Computed values

ZnMg<sub>3</sub>O<sub>4</sub> [P4/nmm, No. 129], (100) face, t<sub>film</sub> = 7.5 Å by HISS => calculated energy band gap 3.21 eV
NbW<sub>2</sub>TiO<sub>8</sub>, (010) slab, film thickness ~10 Å, plane indexed on the ordered lattice, Se replacing the outermost O atoms by PBEsol => density of electronic states g(E) within roughly 0.2 eV on either side of the Fermi level 0.502 states/eV per atom